Simulation summary

Crystal & Space group & Case & Functional & Remark & Result \\
\hline
1T-VSe2 & - & at 0.5 GPa & DFT-LDA & - & magnetic moment per atom 0.00 Bohr magnetons per atom \\
orthorhombic titanium chloride TiCl2 & Fmm2 & +0.5% biaxial strain in the (010) plane & PET-OMat-S+D3(BJ) (machine-learned potential) & - & mean atomic volume 19.2 Å^3/atom \\
monoclinic In2Zn4AsPN8 & Pm & - & PET-OMat-S (machine-learned potential) & - & mean atomic volume 12.3 Å^3/atom \\
rhombohedral chromium molybdenum oxide CrMoO3 & R-3c & - & DFT (PBEsol) & doubtful & mean atomic volume 10.9 Å^3/atom \\
triclinic PbCaSrBaSe4 & P1 & - & DFT (r2SCAN) & - & E_form -1.91 eV/atom \\
orthorhombic vanadium molybdenum carbide V3MoC4 & Imma & - & revTPSS & doubtful: it includes the strain energy of another functional's geometry & E_form -0.42 eV/atom \\
Ga8Se5S3 & P3m1 & at 2 GPa & MACE-MPA-0+D3(BJ) (machine-learned potential) & - & mean atomic volume 22.7 Å^3/atom \\
trigonal rubidium thallium silver telluride RbTlAg2Te2 & P-3m1 & P-3m1 order with 62% unlike pairs & hybrid DFT (HSE06) & - & volumetric mass density 6.356 g/cm3; mean nearest-neighbor separation 3.073 Å; lattice parameter along the a axis 9.607 Å; length of lattice vector c 9.948 Å \\